Mg2 Sc1 Sn1 (P4/mmm, No. 123) was studied in PET-OMAD-S (machine-learned potential), where its compression modulus equals 54 GPa. Within LC-ωPBE, Cd1 Cu2 Ge1 S3 Se1 (Cm, No. 8) is found to have a compression modulus of 81 GPa. C5 Zr6 (C2/m, No. 12) was studied in PET-OMAD-S (machine-learned potential), where its compression modulus equals 161 GPa. Within DFT-PBEsol, Mo1 Pd1 Se4 (P2$_1$/c, No. 14) is found to have a compression modulus of 117 GPa.